Calculations on Cu<sub>2</sub>NiO<sub>4</sub> (C2/c) with r2SCAN+U yield an ω<sub>max</sub> of 699 cm-1, a maximum ω<sub>LO</sub>(Γ) of 699 cm-1, a phonon band center of 375 cm-1, a Θ<sub>D</sub> from the first moment of the phonon DOS of 719 K, a largest phonon DOS gap of 0 cm-1 and a zero-point energy of 69.7 meV atom⁻¹.

Calculations on CCPSe (CuCrP<sub>2</sub>Se<sub>6</sub>) (C2) with r2SCAN+rVV10 (remark: At 298 K the displacement of Cu is too large for harmonic theory to hold) yield an ω<sub>max</sub> of 492 cm-1, a phonon band center of 184 cm-1, a Θ<sub>D</sub> from the first moment of the phonon DOS of 353 K, a largest phonon DOS gap of 127 cm-1, a zero-point energy of 34.3 meV atom⁻¹ and a specific heat capacity at constant volume c<sub>V</sub> (T = 298 K) of 0.350 J g⁻¹ K⁻¹.

Calculations on Mg3Al2Si3O12 (Ia-3d) with r2SCAN yield an ω<sub>max</sub> of 1069 cm-1, a phonon band center of 484 cm-1, a Θ<sub>D</sub> from the first moment of the phonon DOS of 928 K, a largest phonon DOS gap of 147 cm-1, a zero-point energy of 90.0 meV atom⁻¹ and a specific heat capacity at constant volume c<sub>V</sub> (T = 298 K) of 0.807 J g⁻¹ K⁻¹. When Mg3Al2Si3O12 (Ia-3d) is measured, the Debye temperature is 788 K (pyrope, 298 K, from elastic constants, from room-temperature elastic moduli).

With r2SCAN, we obtain for Sr2ScZrO6 (C2/m) (remark: has imaginary modes; may be too low, without LO-TO splitting) an ω<sub>max</sub> of 750 cm-1.

With r2SCAN, we obtain for CoPd<sub>2</sub>Te<sub>2</sub> (Ibam) an ω<sub>max</sub> of 296 cm-1, a phonon band center of 136 cm-1, a Θ<sub>D</sub> from the first moment of the phonon DOS of 261 K, a largest phonon DOS gap of 30 cm-1, a zero-point energy of 25.3 meV atom⁻¹ and a specific heat capacity at constant volume c<sub>V</sub> (T = 298 K) of 0.227 J g⁻¹ K⁻¹.

With r2SCAN, we obtain for BaCaGaF<sub>7</sub> (P2/c) an ω<sub>max</sub> of 587 cm-1, a phonon band center of 259 cm-1, a Θ<sub>D</sub> from the first moment of the phonon DOS of 497 K, a largest phonon DOS gap of 40 cm-1, a zero-point energy of 48.1 meV atom⁻¹ and a specific heat capacity at constant volume c<sub>V</sub> (T = 298 K) of 0.564 J g⁻¹ K⁻¹.

Calculations on C5H9N2NaO6 (P-1) with r2SCAN+rVV10 yield an ω<sub>max</sub> of 3644 cm-1, a maximum ω<sub>LO</sub>(Γ) of 3644 cm-1, a phonon band center of 1033 cm-1, a Θ<sub>D</sub> from the first moment of the phonon DOS of 1982 K, a largest phonon DOS gap of 1440 cm-1 and a zero-point energy of 192.2 meV atom⁻¹.

With r2SCAN+rVV10, we obtain for Ge2Sb2Se5 (P-3m1) (remark: may be too low, without LO-TO splitting) an ω<sub>max</sub> of 227 cm-1.

Calculations on K<sub>2</sub>AuBi (Cmcm) with r2SCAN+rVV10 yield an ω<sub>max</sub> of 160 cm-1, a maximum ω<sub>LO</sub>(Γ) of 160 cm-1, a phonon band center of 83 cm-1, a Θ<sub>D</sub> from the first moment of the phonon DOS of 158 K, a largest phonon DOS gap of 0 cm-1 and a zero-point energy of 15.4 meV atom⁻¹.

With r2SCAN, we obtain for Ag<sub>7</sub>SiF<sub>12</sub> (R-3) (remark: has imaginary modes; may be too low, without LO-TO splitting) an ω<sub>max</sub> of 721 cm-1.

With r2SCAN+rVV10, we obtain for C4H6CdClN2O4P (P-1) an ω<sub>max</sub> of 3496 cm-1, a maximum ω<sub>LO</sub>(Γ) of 3496 cm-1, a phonon band center of 929 cm-1, a Θ<sub>D</sub> from the first moment of the phonon DOS of 1782 K, a largest phonon DOS gap of 775 cm-1 and a zero-point energy of 172.8 meV atom⁻¹.

Calculations on NiInGaF<sub>6</sub> (P312) with r2SCAN+U yield an ω<sub>max</sub> of 519 cm-1, a maximum ω<sub>LO</sub>(Γ) of 513 cm-1, a phonon band center of 259 cm-1, a Θ<sub>D</sub> from the first moment of the phonon DOS of 496 K, a largest phonon DOS gap of 29 cm-1 and a zero-point energy of 48.1 meV atom⁻¹.

Calculations on huntite-type erbium aluminium borate with r2SCAN yield an ω<sub>max</sub> of 1468 cm-1, a maximum ω<sub>LO</sub>(Γ) of 1468 cm-1, a phonon band center of 587 cm-1, a Θ<sub>D</sub> from the first moment of the phonon DOS of 1125 K, a largest phonon DOS gap of 204 cm-1 and a zero-point energy of 109.1 meV atom⁻¹.

Calculations on LiBC (P63/mmc) with r2SCAN yield an ω<sub>max</sub> of 1277 cm-1, a maximum ω<sub>LO</sub>(Γ) of 1277 cm-1, a phonon band center of 637 cm-1, a Θ<sub>D</sub> from the first moment of the phonon DOS of 1221 K, a largest phonon DOS gap of 0 cm-1 and a zero-point energy of 118.4 meV atom⁻¹.

With r2SCAN+rVV10, we obtain for ditin trioxide (Sn<sub>2</sub>O<sub>3</sub>) (R-3) an ω<sub>max</sub> of 659 cm-1, a maximum ω<sub>LO</sub>(Γ) of 659 cm-1, a phonon band center of 329 cm-1, a Θ<sub>D</sub> from the first moment of the phonon DOS of 631 K, a largest phonon DOS gap of 60 cm-1 and a zero-point energy of 61.2 meV atom⁻¹.

Calculations on BaBeF4 (Pnma) with r2SCAN yield an ω<sub>max</sub> of 950 cm-1, a maximum ω<sub>LO</sub>(Γ) of 950 cm-1, a phonon band center of 328 cm-1, a Θ<sub>D</sub> from the first moment of the phonon DOS of 630 K, a largest phonon DOS gap of 203 cm-1 and a zero-point energy of 61.1 meV atom⁻¹.